First-principles data

At the r²SCAN level, 3R β-CCuNS in R3m, rhombohedral (uniaxial strain ∥ [11-20]: +1%) shows a lowest optical phonon at the zone centre (negative if imaginary) of 118.2 cm⁻¹, a mean electronic relative permittivity of 4.580 and a long-wavelength refractive index (mean over directions) of 2.140.

At the B1WC level, AlNaS2 in R-3m, rhombohedral shows a lowest optical phonon at the zone centre (negative if imaginary) of -106.5 cm⁻¹.

According to GGA-PBEsol, BLaN2 in R-3m, rhombohedral has a lowest optical phonon at the zone centre (negative if imaginary) of 204.5 cm⁻¹, a mean lattice thermal conductivity at 300 K of 16.59 W/(m K), a lattice thermal conductivity across the c axis at 300 K of 15.81 W/(m K), a mean lattice thermal conductivity at 300 K with a single isotope of each element of 16.64 W/(m K), a mean electronic relative permittivity of 4.887 and a long-wavelength refractive index (mean over directions) of 2.211.

According to MACE-MPA-0 (machine-learned potential), Ta2Nb3CN4 in P3m1 has a lowest optical phonon at the zone centre (negative if imaginary) of 67.93 cm⁻¹.

According to r²SCAN, NaOSY in R-3m, rhombohedral (lattice fixed to that of YAgOS) has a lowest optical phonon at the zone centre (negative if imaginary) of 110.3 cm⁻¹.

At the rVV10 level, FTl in P4/nmm, tetragonal (external pressure of 1 GPa) shows a lowest optical phonon at the zone centre (negative if imaginary) of 40.21 cm⁻¹.

At the r²SCAN level, Hf2NNbTi in P4/mmm, tetragonal shows a lowest optical phonon at the zone centre (negative if imaginary) of 125.9 cm⁻¹.

At the MACE-MPA-0 (machine-learned potential) level, LiZn2ScO4 in I-42m shows a lowest optical phonon at the zone centre (negative if imaginary) of 140.9 cm⁻¹.

According to PET-MAD-S 1.6 (machine-learned potential), CGe5Sn2 in R3m, rhombohedral has a lowest optical phonon at the zone centre (negative if imaginary) of 30.59 cm⁻¹.

At the SevenNet-l3i5 (machine-learned potential) level, K5PS in P4/mmm shows a lowest optical phonon at the zone centre (negative if imaginary) of 58.52 cm⁻¹.

At the r²SCAN+D3(BJ) level, MoS6SnW in Cm, monoclinic (uniaxial strain ∥ [010]: -1%) shows a lowest optical phonon at the zone centre (negative if imaginary) of 43.53 cm⁻¹.

According to r²SCAN+rVV10, Bi2CaO4 in R-3m, rhombohedral has a lowest optical phonon at the zone centre (negative if imaginary) of 45.22 cm⁻¹.